Computed values

## amorphous InGaZnO₄ generated with a cooling rate of 270 K/ps, Zn atom (bonded to 5 O at 1.94 to 2.19 Å), no defects, quench #8
r²SCAN with semicore states results
remark: such values missed their lab check; a learned potential made the glass
⁶⁷Zn quadrupolar coupling constant C_Q: -23.4 MHz

## amorphous In-Ga-Zn oxide (In:Ga:Zn = 1:2:1), Zn atom (bonded to 4 O; 2.35 Å from the defect) at interstitial H (charge +1; as a hydroxyl; nearest metals Zn at 2.4 Å, Ga at 2.4 Å, In at 2.4 Å, Ga at 2.8 Å and In at 2.8 Å)
LAK on r²SCAN geometries results
remark: such values missed their lab check; a learned potential made the glass
⁶⁷Zn quadrupolar coupling constant C_Q: -24.7 MHz

## amorphous indium gallium zinc oxide with an atomic ratio of In:Ga:Zn = 1:3:2, Zn atom (bonded to 5 O and 1 H; to 6 O without the defect; 1.87 Å from the defect) at an O vacancy holding one H (charge -1; as H on metal; the missing O was bonded to 1 Ga and 3 Zn; nearest metals Ga at 1.6 Å, Zn at 1.6 Å, Ga at 2.0 Å, Ga at 3.2 Å and Ga at 3.3 Å)
LAK on r²SCAN geometries results
remark: such values missed their lab check; a learned potential made the glass; it may ionize in a larger cell; metals trap two of the electrons, and in HSE06 such forms are almost never as stable as charge +1
⁶⁷Zn quadrupolar coupling constant C_Q: 10.5 MHz

## a-InZnO (In:Zn = 1:5), Zn atom (bonded to 4 O; 3.68 Å from the defect) at an O vacancy (charge 0; the missing O was bonded to 1 In and 4 Zn; nearest metals Zn at 1.7 Å, Zn at 1.7 Å, In at 2.3 Å, Zn at 2.3 Å and Zn at 2.4 Å)
LAK on r²SCAN geometries results
remark: such values missed their lab check; a learned potential made the glass; it may ionize in a larger cell
⁶⁷Zn quadrupolar coupling constant C_Q: -19.8 MHz

## amorphous indium gallium zinc oxide with an atomic ratio of In:Ga:Zn = 1:1:4, Zn atom (bonded to 4 O at 1.96 to 2.05 Å), no defects, quench #3
LAK on r²SCAN geometries results
remark: such values missed their lab check; a learned potential made the glass
⁶⁷Zn quadrupolar coupling constant C_Q: 20.2 MHz

## amorphous indium gallium zinc oxide with an atomic ratio of In:Ga:Zn = 5:1:3, Zn atom (bonded to 4 O; to 5 O without the defect; 2.54 Å from the defect) at an O vacancy holding one H (charge +1; as H on metal; the missing O was bonded to 2 In, 1 Ga and 1 Zn; nearest metals In at 2.0 Å, In at 2.2 Å, Zn at 2.5 Å, Ga at 2.8 Å and Zn at 3.6 Å)
LAK on r²SCAN geometries results
remark: such values missed their lab check; a learned potential made the glass; the structure isn't a minimum in HSE06
⁶⁷Zn quadrupolar coupling constant C_Q: -20.5 MHz

## amorphous In-Ga-Zn oxide (In:Ga:Zn = 5:1:6), Zn atom (bonded to 5 O; 2.77 Å from the defect) at interstitial H (charge +1; as a hydroxyl; nearest metals Zn at 2.4 Å, Zn at 2.4 Å, In at 2.5 Å, Zn at 2.8 Å and In at 2.9 Å)
r2SCAN meta-GGA results
remark: such values missed their lab check; a learned potential made the glass
⁶⁷Zn quadrupolar coupling constant C_Q: 22.1 MHz
asymmetry parameter η of the electric field gradient tensor: 0.35

## a-InZnO (In:Zn = 2:1), Zn atom (bonded to 4 O; 3.66 Å from the defect) at an O vacancy (charge +2; the missing O was bonded to 3 In; nearest metals In at 2.1 Å, In at 2.6 Å, In at 3.4 Å, In at 3.5 Å and In at 3.5 Å)
HSE06 on r²SCAN geometries results
remark: such values missed their lab check; a learned potential made the glass
⁶⁷Zn quadrupolar coupling constant C_Q: -21.5 MHz

## amorphous In-Ga-Zn oxide (In:Ga:Zn = 4:2:3), Zn atom (bonded to 4 O; 2.83 Å from the defect) at an O vacancy holding one H (charge +1; as H on metal; the missing O was bonded to 3 In; nearest metals In at 2.0 Å, In at 2.5 Å, Zn at 2.8 Å, In at 2.9 Å and In at 3.3 Å)
r2SCAN meta-GGA results
remark: such values missed their lab check; a learned potential made the glass
⁶⁷Zn quadrupolar coupling constant C_Q: -20.0 MHz
asymmetry parameter η of the electric field gradient tensor: 0.79

## amorphous In-Zn oxide (In:Zn = 5:1), Zn atom (bonded to 4 O at 1.87 to 2.08 Å), defect-free, quenched sample 2
HSE06 on r²SCAN geometries results
remark: such values missed their lab check; a learned potential made the glass; the sign means little, as η is near 1
⁶⁷Zn quadrupolar coupling constant C_Q: -24.8 MHz

## amorphous indium gallium zinc oxide with an atomic ratio of In:Ga:Zn = 1:3:6, Zn atom (bonded to 3 O and 1 H; to 3 O without the defect; 1.75 Å from the defect) at interstitial H (charge -1; as H on metal; nearest metals Zn at 1.7 Å, Zn at 1.7 Å, Zn at 2.9 Å, Ga at 3.0 Å and Zn at 3.3 Å)
r2SCAN meta-GGA results
remark: such values missed their lab check; a learned potential made the glass; usually not the lowest form at this charge; includes a lasting rearrangement of the glass
⁶⁷Zn quadrupolar coupling constant C_Q: 40.3 MHz
asymmetry parameter η of the electric field gradient tensor: 0.20

## amorphous indium gallium zinc oxide with an atomic ratio of In:Ga:Zn = 3:1:2, Zn atom (bonded to 4 O; 3.19 Å from the defect) at interstitial H (charge -1; as a hydroxyl; nearest metals Zn at 2.3 Å, Ga at 2.4 Å, Zn at 2.7 Å, In at 2.8 Å and Ga at 2.8 Å)
HSE06 on r²SCAN geometries results
remark: such values missed their lab check; a learned potential made the glass; it may ionize in a larger cell; metals trap two of the electrons, and in HSE06 such forms are almost never as stable as charge +1; includes a lasting rearrangement of the glass; the sign means little, as η is near 1
⁶⁷Zn quadrupolar coupling constant C_Q: -21.3 MHz

## amorphous indium gallium zinc oxide with an atomic ratio of In:Ga:Zn = 2:3:1, Zn atom (bonded to 4 O; 2.27 Å from the defect) at an O vacancy (charge +2; the missing O was bonded to 1 In, 2 Ga and 1 Zn; nearest metals Ga at 1.9 Å, Ga at 2.2 Å, Zn at 2.3 Å, In at 2.7 Å and Ga at 3.0 Å)
r2SCAN meta-GGA results
remark: such values missed their lab check; a learned potential made the glass
⁶⁷Zn quadrupolar coupling constant C_Q: -31.1 MHz
asymmetry parameter η of the electric field gradient tensor: 0.27

## a-GaZnO (Ga:Zn = 1:2), Zn atom (neighbours O at 1.93, 1.96 and 2.11 Å; H at 1.71 Å; nearest metal Zn at 2.84 Å; 1.71 Å from the defect) at an O vacancy holding one H (charge +1; as H on metal; the missing O was bonded to 4 Zn; nearest metals Zn at 1.8 Å, Zn at 2.0 Å, Zn at 2.5 Å, Zn at 3.0 Å and Ga at 3.0 Å)
LAK on r²SCAN geometries results
remark: such values missed their lab check; a learned potential made the glass; the sign means little, as η is near 1
⁶⁷Zn quadrupolar coupling constant C_Q: 20.5 MHz
asymmetry parameter η of the electric field gradient tensor: 0.88

## a-InZnO (In:Zn = 1:3), Zn atom (bonded to 4 O; 3.93 Å from the defect) (the lower in coupling of 2 such) at an O vacancy holding one H (charge +1; as H on metal; the missing O was bonded to 1 In and 3 Zn; nearest metals Zn at 1.9 Å, Zn at 1.9 Å, Zn at 2.5 Å, In at 2.7 Å and In at 3.3 Å)
r2SCAN meta-GGA results
remark: such values missed their lab check; a learned potential made the glass; the structure isn't a minimum in HSE06
⁶⁷Zn quadrupolar coupling constant C_Q: -25.5 MHz
asymmetry parameter η of the electric field gradient tensor: 0.40

## amorphous indium gallium zinc oxide with an atomic ratio of In:Ga:Zn = 2:1:3, Zn atom (bonded to 4 O at 1.89 to 2.16 Å), no defects, quench #1
r²SCAN with semicore states results
remark: such values missed their lab check; a learned potential made the glass
⁶⁷Zn quadrupolar coupling constant C_Q: 34.9 MHz

## amorphous In-Zn oxide (In:Zn = 1:2), Zn atom (bonded to 4 O; 3.85 Å from the defect) at an O vacancy holding one H (charge +1; as H on metal; the missing O was bonded to 1 In and 3 Zn; nearest metals Zn at 1.6 Å, Zn at 2.3 Å, In at 2.3 Å, Zn at 2.9 Å and Zn at 3.6 Å)
r2SCAN meta-GGA results
remark: such values missed their lab check; a learned potential made the glass; includes a lasting rearrangement of the glass; the sign means little, as η is near 1
⁶⁷Zn quadrupolar coupling constant C_Q: -17.9 MHz
asymmetry parameter η of the electric field gradient tensor: 0.98

## amorphous indium gallium zinc oxide with an atomic ratio of In:Ga:Zn = 2:1:2, Zn atom (bonded to 4 O; 2.38 Å from the defect) at interstitial H (charge -1; as a hydroxyl; nearest metals Zn at 2.4 Å, Ga at 2.5 Å, Ga at 2.6 Å, In at 2.8 Å and Ga at 2.8 Å)
r2SCAN meta-GGA results
remark: such values missed their lab check; a learned potential made the glass; the structure isn't a minimum in HSE06; it may ionize in a larger cell; metals trap two of the electrons, and in HSE06 such forms are almost never as stable as charge +1; includes a lasting rearrangement of the glass
⁶⁷Zn quadrupolar coupling constant C_Q: 27.6 MHz
asymmetry parameter η of the electric field gradient tensor: 0.84

## amorphous indium gallium zinc oxide with an atomic ratio of In:Ga:Zn = 2:2:1, Zn atom (bonded to 4 O at 1.89 to 2.08 Å), no defects, quench #2
r²SCAN with semicore states results
remark: such values missed their lab check; a learned potential made the glass
⁶⁷Zn quadrupolar coupling constant C_Q: 23.3 MHz

## amorphous Ga-Zn oxide (Ga:Zn = 2:1), Zn atom (bonded to 4 O at 1.94 to 2.01 Å), defect-free, quenched sample 2
HSE06 on r²SCAN geometries results
remark: such values missed their lab check; a learned potential made the glass
⁶⁷Zn quadrupolar coupling constant C_Q: 18.4 MHz

## amorphous indium gallium zinc oxide with an atomic ratio of In:Ga:Zn = 4:1:1, Zn atom (bonded to 5 O; to 4 O without the defect; 3.31 Å from the defect) at an O vacancy (charge +2; the missing O was bonded to 2 In and 2 Ga; nearest metals Ga at 2.2 Å, In at 2.3 Å, In at 2.5 Å, Ga at 2.8 Å and Zn at 3.3 Å)
HSE06 on r²SCAN geometries results
remark: such values missed their lab check; a learned potential made the glass; includes a lasting rearrangement of the glass
⁶⁷Zn quadrupolar coupling constant C_Q: 23.0 MHz

## amorphous indium gallium zinc oxide with an atomic ratio of In:Ga:Zn = 1:1:2, Zn atom (with a share of the trapped electrons; neighbours O at 1.93, 2.01 and 2.04 Å; nearest metal Zn at 2.47 Å; 2.51 Å from the defect) at interstitial H (charge -1; as a hydroxyl; nearest metals Ga at 2.3 Å, Zn at 2.4 Å, Zn at 2.5 Å, Ga at 2.6 Å and In at 2.8 Å)
r2SCAN meta-GGA results
remark: such values missed their lab check; a learned potential made the glass; metals trap two of the electrons, and in HSE06 such forms are almost never as stable as charge +1; includes a lasting rearrangement of the glass; the sign means little, as η is near 1
⁶⁷Zn quadrupolar coupling constant C_Q: -20.0 MHz
asymmetry parameter η of the electric field gradient tensor: 0.96

## a-GaZnO (Ga:Zn = 1:5), Zn atom (with a share of the trapped electrons; neighbours O at 2.02, 2.06 and 2.17 Å; nearest metal Zn at 2.51 Å; 3.29 Å from the defect) at an O vacancy holding one H (charge -1; as H on metal; the missing O was bonded to 4 Zn; nearest metals Zn at 1.8 Å, Zn at 1.8 Å, Zn at 2.2 Å, Zn at 2.7 Å and Zn at 3.3 Å)
r2SCAN meta-GGA results
remark: such values missed their lab check; a learned potential made the glass; metals trap two of the electrons, and in HSE06 such forms are almost never as stable as charge +1; the sign means little, as η is near 1
⁶⁷Zn quadrupolar coupling constant C_Q: 19.0 MHz
asymmetry parameter η of the electric field gradient tensor: 0.83

## amorphous indium gallium zinc oxide with an atomic ratio of In:Ga:Zn = 2:1:1, Zn atom (bonded to 4 O at 1.93 to 2.16 Å), no defects, quench #7
r²SCAN with semicore states results
remark: such values missed their lab check; a learned potential made the glass
⁶⁷Zn quadrupolar coupling constant C_Q: 25.7 MHz